rhombohedral Ca2P2Se6 in R-3 by r2SCAN+rVV10 -> layer exfoliation energy 14.2 meV/Å^2, E_exf 57 meV atom⁻¹, monolayer ionization potential 6.69 eV, electron affinity (EA) of a single layer 3.88 eV
B2 rhodium aluminide, isolated Zn solute atom by r2SCAN (remark: it replaces Al) -> enthalpy of dissolution per solute atom at saturation -0.13 eV, ΔV on adding the solute -0.3 Å³ per solute atom
tetragonal CoO6OsSr2 in I4/m by r2SCAN -> absolute value of the spin moment μ_S at the Co site (SOC included) 2.71 μB, absolute value of the spin moment μ_S at the Os site (SOC included) 0.94 μB, absolute value of the spin moment μ_S at the O site (SOC included) 0.14 μB
monoclinic zirconium oxide in P2_1/c, Al interstitial defect (Al_i), in the growth limit that most favours this defect by r2SCAN with HSE06 band edges (remark: further charges may be stable) -> defect formation energy at the valence band maximum (q = +3) -8.88 eV, defect formation energy at the valence band maximum (q = +2) -4.69 eV, defect formation energy at the valence band maximum (q = +1) -0.27 eV